Computed values

r²SCAN gives Ta2FeCo [Amm2] an interband ε2 (3 eV) of 26 and an interband ε2 (5 eV) of 16.

r²SCAN predicts that tetragonal Ag₃Al₄Sr₂Zn [P4̄m2, No. 115] has an interband ε2 (0.5 eV) of 48, an interband ε2 (0.75 eV) of 34, an interband ε2 (1 eV) of 23, an interband ε2 (1.25 eV) of 22, an interband ε2 (1.5 eV) of 19 and an interband ε2 (2 eV) of 16.

r²SCAN predicts that cubic GaMgSc₂ [Fm3̄m, No. 225] has an interband ε2 (3 eV) of 12 and an interband ε2 (5 eV) of 7.7.

r²SCAN predicts that orthorhombic Cu₅InZn₇ [Imm2, No. 44] has an interband ε2 (3 eV) of 8.3 and an interband ε2 (5 eV) of 4.9.

r²SCAN predicts that orthorhombic AsNTi₃ [Cmcm, No. 63] has an interband ε2 (0.5 eV) of 63, an interband ε2 (0.75 eV) of 50, an interband ε2 (1 eV) of 39, an interband ε2 (1.25 eV) of 35, an interband ε2 (1.5 eV) of 30 and an interband ε2 (2 eV) of 20.

r²SCAN gives trigonal LaPd₂ScZn₂ [P3̄m1, No. 164] an interband ε2 (3 eV) of 12 and an interband ε2 (5 eV) of 5.1.

r2SCAN+rVV10 predicts that rhombohedral BiS₄Sn₂ [R3̄m, No. 166] has an interband ε2 (3 eV) of 17 and an interband ε2 (5 eV) of 7.4.

r²SCAN gives B2 rhodium aluminide an interband ε2 (0.5 eV) of 12, an interband ε2 (0.75 eV) of 21, an interband ε2 (1 eV) of 21, an interband ε2 (1.25 eV) of 19, an interband ε2 (1.5 eV) of 17 and an interband ε2 (2 eV) of 14.